Simulation summary

spinel CuCo2Se4 [#227], (100) facet by RPBE → adsorption energy of H by RPBE 0.08 eV
trigonal NaMg3Al8 [#156], (0001) facet by RPBE → adsorption energy of H by RPBE 0.07 eV